{"compound": "Ba₂GeSi", "space_group": "Amm2, #38", "system": "(010) surface, 10.0 Å thick film", "method": "WC", "density of states within about 0.2 eV of the Fermi level [states/eV per atom]": 0.751}
{"compound": "FeB-type titanium monosilicide", "system": "(010) surface, 5.5 Å thick film", "method": "GGA-PBE", "density of states within about 0.2 eV of the Fermi level [states/eV per atom]": 0.609}
{"compound": "WCTe", "space_group": "Cmc2₁, #36", "system": "two-dimensional (2D) nanosheet, 3 layers thick", "method": "PBE+D3(BJ)", "density of states within about 0.2 eV of the Fermi level [states/eV per atom]": 0.530}
{"compound": "CeCu₂SiGe", "space_group": "I4mm, #107", "method": "GGA-PBE", "remark": "doubtful", "density of states within about 0.2 eV of the Fermi level [states/eV per atom]": 1.161, "spin polarisation near the Fermi level [%]": 63.75}
{"compound": "TaZrN", "system": "(100)-oriented film, roughly 8 Å in thickness, outermost Zr sites occupied by Hf", "method": "GGA-PBEsol", "density of states within about 0.2 eV of the Fermi level [states/eV per atom]": 0.825}
{"compound": "MoGeSi", "space_group": "I4mm, #107", "system": "(110) surface, 6.9 Å thick film", "method": "DFT-LDA", "density of states within about 0.2 eV of the Fermi level [states/eV per atom]": 0.704}
{"compound": "SnBi", "space_group": "I4̄m2, #119", "system": "(100) surface, 12.4 Å thick film", "method": "GGA-PBE", "density of states within about 0.2 eV of the Fermi level [states/eV per atom]": 0.519}
{"compound": "iron palladium", "space_group": "P6₃/mmc, #194", "system": "(101̄0) surface, 4.6 Å thick film", "method": "GGA-PBEsol", "density of states within about 0.2 eV of the Fermi level [states/eV per atom]": 0.656, "spin polarisation near the Fermi level [%]": -51.18, "largest spin moment on one atom [μB]": 2.979}
{"compound": "Ti₂SiGe", "space_group": "C2/m, #12", "system": "(010) surface, 7.3 Å thick film", "method": "DFT-LDA", "density of states within about 0.2 eV of the Fermi level [states/eV per atom]": 0.884}
{"compound": "lanthanum diiodide", "space_group": "I4/mmm, #139", "system": "two-dimensional (2D) nanosheet, 2 layers thick", "method": "r²SCAN+rVV10", "density of states within about 0.2 eV of the Fermi level [states/eV per atom]": 0.359}
{"compound": "ScCu2N2Cl", "space_group": "P-6m2", "system": "(11-20) surface, 6.3 Å film", "method": "AM05", "density of states within about 0.2 eV of the Fermi level [states/eV per atom]": 0.740}
{"compound": "hcp scandium", "system": "(0001) surface, 12.7 Å thick film", "method": "GGA-PBE", "density of states within about 0.2 eV of the Fermi level [states/eV per atom]": 2.535}